{"formula": "BaTa2O6 (barium metatantalate)", "sg": "P4/mmm", "xc": "mBEEF", "ΔH_f [eV per atom]": -3.18}
{"formula": "ScNb2Al4", "sg": "I4/mmm", "xc": "SevenNet-0 (machine-learned potential)", "volume [Å^3/atom]": 18.1}
{"formula": "CsNaZn2P2", "sg": "P-3m1", "xc": "evGW@r²SCAN", "theoretical bandgap energy [eV]": 1.64}
{"formula": "CaTiPt2Ge", "sg": "I-4m2", "xc": "DFT (r2SCAN)", "c-axis resistivity–mean free path product [10⁻¹⁶ Ω m²]": 16.97}